{"formula": "GaN", "case": "point defect N_i, charge 0, spin 1/2, about Cs symmetry, nucleus: N with 4 Ga at 1.92 to 1.97 Å, 3.77 Å from the atom with the most spin, mean of 2 alike", "xc": "DFT-HSE06", "¹⁴N isotropic hyperfine coupling constant [MHz]": 5.11, "¹⁴N anisotropic hyperfine constant b (A∥ = a + 2b) [MHz]": 1.30, "quadrupolar coupling constant C_Q for nitrogen-14 [MHz]": -0.71, "nuclear quadrupole coupling asymmetry η": 0.30, "Voronoi atomic spin population ρ [electrons]": 0.023, "s contribution to the site's PAW-sphere spin magnetisation [electrons]": 0.002}
{"formula": "β-Si3N4", "sg": "P63/m", "case": "vacancy of Si next to interstitial O, charge +3, spin 1/2, about C1 symmetry, nucleus: N with 1 N at 1.35 Å and 2 Si at 1.79 to 1.89 Å, 1.35 Å from the atom with the most spin", "xc": "DD-PBE0 on HSE06 geometries", "¹⁴N isotropic hyperfine coupling constant [MHz]": 8.26, "¹⁴N anisotropic hyperfine constant b (A∥ = a + 2b) [MHz]": 13.5, "quadrupolar coupling constant C_Q for nitrogen-14 [MHz]": 5.06, "Voronoi atomic spin population ρ [electrons]": 0.239}